First-principles data

r2SCAN meta-GGA gives Co2FeTiS4 [Cm] a calculated least direct gap of 0.69 eV.
HSE06 hybrid DFT gives NaAu3Se2 [C2/m] a calculated least direct gap of 2.70 eV.